## Ga4Zn2Ca3 in C2/m
r2SCAN meta-GGA results
absorptive part of the interband relative permittivity at 3 eV: 11
absorptive part of the interband relative permittivity at 5 eV: 5.4

## Ga3Bi in P4mm
r2SCAN meta-GGA results
absorptive part of the interband relative permittivity at 0.5 eV: 63
absorptive part of the interband relative permittivity at 0.75 eV: 61
absorptive part of the interband relative permittivity at 1 eV: 49
absorptive part of the interband relative permittivity at 1.25 eV: 51
absorptive part of the interband relative permittivity at 1.5 eV: 60
absorptive part of the interband relative permittivity at 2 eV: 44

## Ga4Pt3PdLa2 in P-4m2
r2SCAN meta-GGA results
absorptive part of the interband relative permittivity at 3 eV: 7.8
absorptive part of the interband relative permittivity at 5 eV: 7.1

## Ru3Y2Si5 in Ibam
r2SCAN meta-GGA results
absorptive part of the interband relative permittivity at 0.5 eV: 33
absorptive part of the interband relative permittivity at 0.75 eV: 32
absorptive part of the interband relative permittivity at 1 eV: 25
absorptive part of the interband relative permittivity at 1.25 eV: 19
absorptive part of the interband relative permittivity at 1.5 eV: 18
absorptive part of the interband relative permittivity at 2 eV: 15